[DFT (r2SCAN)] α-Al₂O₃, N_O–Cuᵢ center, most favourable atomic arrangement for each defect charge (remark: not checked against measurements): relaxation volume (charge +1, Fermi level at the valence band top) = 12.1 Å³, relaxation volume (charge +1, Fermi level at the conduction band bottom) = 20.1 Å³
[DFT (r2SCAN)] orthorhombic ZrAl (Cmcm), V_Zr: relaxation volume (96-site supercell) = -5.0 Å³
[DFT (PBEsol)] 3C-SiC (F4̄3m), Ruᵢ, most stable configuration on the diffusion path (remark: a rival form or path lies close; not checked against measurements): relaxation volume (charge +2, Fermi level at the valence band top) = 12.8 Å³, relaxation volume (charge +2, Fermi level at the conduction band bottom) = 11.5 Å³
[hybrid DFT (HSE06)] InGaZnO4 (P2/m), Ga on Zn's site, with its cations ordered, in its lowest form at each charge (remark: not checked against measurements): relaxation volume (charge +1, Fermi level at the valence band top) = 0.3 Å³, relaxation volume (charge +1, Fermi level at the conduction band bottom) = 4.0 Å³, slope of the formation energy with tensile biaxial strain in the (001) plane (charge +1, Fermi level at the valence band top) = 96 meV/%, slope of the formation energy with tensile strain under uniaxial stress along [100] (charge +1, Fermi level at the valence band top) = 28 meV/%
[DD-r2SCAN] wurtzite AlN (P63mc), O on N's site next to Y on Al's site, in its lowest form at each charge (remark: not checked against measurements): relaxation volume (charge +1, Fermi level at the valence band top) = 10.7 Å³, relaxation volume (charge +1, Fermi level at the conduction band bottom) = 17.8 Å³, slope of the formation energy with tensile biaxial strain in the (001) plane (charge +1, Fermi level at the valence band top) = -187 meV/%, slope of the formation energy with tensile strain under uniaxial stress along [100] (charge +1, Fermi level at the valence band top, minimum over orientations) = -82 meV/%, slope of the formation energy with tensile strain under uniaxial stress along [100] (charge +1, Fermi level at the valence band top, maximum over orientations) = -36 meV/%
[DFT (PBEsol)] wurtzite GaN, Naᵢ, most stable configuration on the diffusion path (remark: not checked against measurements): relaxation volume (charge +1, Fermi level at the valence band top) = 11.0 Å³, relaxation volume (charge +1, Fermi level at the conduction band bottom) = 16.6 Å³
[DD-r2SCAN] monoclinic Ga₂O₃, N_O–N_O center, most favourable atomic arrangement for each defect charge (remark: not checked against measurements): relaxation volume (charge +2, Fermi level at the valence band top) = 5.7 Å³, relaxation volume (charge +2, Fermi level at the conduction band bottom) = 20.0 Å³, slope of the formation energy with tensile biaxial strain in the (001) plane (charge +2, Fermi level at the valence band top) = -34 meV/%, slope of the formation energy with tensile strain under uniaxial stress along [100] (charge +2, Fermi level at the valence band top) = 75 meV/%
[RPBE] B1 ZrN, Hᵢ, most stable configuration on the diffusion path (remark: not checked against measurements): relaxation volume = 3.1 Å³